tetragonal MgTi2W [P4/mmm]
functional: HSE06
E_f: 0.07 eV per atom

tetragonal NbCu2Pt [P4/mmm]
functional: r2SCAN
E_f: -0.02 eV per atom

hexagonal BaAgP [P63/mmc]
functional: r2SCAN
E_f: -0.89 eV per atom

Pd3TeS5 [Cm]
functional: r2SCAN+D3(BJ)
E_f: -0.32 eV per atom

rhombohedral Hf3W2 [R-3m]
functional: HSE06
E_f: 0.09 eV per atom

orthorhombic Pd4Sn [Cmmm]
functional: TM
E_f: -0.26 eV per atom

cubic SrLaCdIn [F-43m]
functional: PBEsol
E_f: -0.40 eV per atom

monoclinic Ga2S3
functional: r2SCAN+D3(BJ)-ATM
remark: doubtful: it includes the strain energy of another functional's geometry
E_f: -0.88 eV per atom
experimental value: formation enthalpy = -122.8 kcal/mol (298 K)

trigonal TiCrSi3C5 [P3m1]
functional: r2SCAN
E_f: -0.11 eV per atom

tetragonal IrNiGe4 [P4/mmm]
functional: RPA@r2SCAN
E_f: -0.13 eV per atom

cubic ZrRuFeSn [F-43m]
functional: LDA
E_f: -0.47 eV per atom

rhombohedral ordered Ga0.8Al0.2N [R3m]
functional: optB88-vdW
remark: doubtful: it includes the strain energy of another functional's geometry
E_f: -0.82 eV per atom